DFT results

Compound & Symmetry & Case & Functional & Result & experiment \\
\hline
PbSeSnTe(112̄0) slab & R3m, rhombohedral & 4.4 Å thick & DFT-PBEsol & E_surf 0.26 J m-2 & - \\
corundum-type diindium trioxide & - & mercury incorporated on the indium sublattice, 1-in-12 replacement & PET-OMat-S (machine-learned potential) & substitution energy E_sub 4.40 eV & - \\
Al₃Ga₃N₄P₂ & Cm, monoclinic & - & DFT-PBEsol & bulk elastic modulus 138 GPa & - \\
Ag₂CeSe₄Y(100) slab & C2/m, monoclinic & 12.3 Å thick & DFT-PBEsol & largest local spin magnetic moment μ_spin 0.913 Bohr magnetons & - \\
marcasite-type RuAs2 & Pnnm & (100) surface, 10.9 Å film & DFT-PBE & vacuum work function 4.70 eV & - \\
3C-carborundum & F4̄3m, cubic & - & MACE-MPA-0 (machine-learned potential) & isotropic shear modulus μ (Hill approximation) 159.0 GPa; Hill Young's modulus E_H 383.5 GPa; mixing energy relative to C and Si in the Fd3̄m structure -277.9 meV/atom; VRH Poisson's ratio 0.206; isotropic aggregate V_P 11.66 km s⁻¹; shear sound speed (polycrystalline) 7.099 km s⁻¹ & shear modulus = 186 GPa (β), Young's modulus = 410 GPa (3C, polycrystal), Poisson's ratio = 0.14 (3C (β)), longitudinal speed of sound = 11.2 km/s (cubic); SiC (P63mc): transverse speed of sound = 7.62 km/s (ceramic, pressureless sintered Regular Hexoloy, residual porosity, density 3.152 g/cm3, ultrasonic) \\
MgPbSeTe & R3m, rhombohedral & neutral tellurium-on-lead antisite, 28-atom supercell & DFT (r2SCAN) & average outward relaxation of the first-neighbor shell around the defect 0.047 Å; largest atomic shift in the host crystal 0.455 Å & - \\
MnReGe2 & P21 & (001) surface, 9.6 Å film & DFT-PBEsol & mean NN distance 2.390 Å; film thickness measured between the outermost atomic centers 9.641 Å; shortest nearest-neighbor distance 2.208 Å & - \\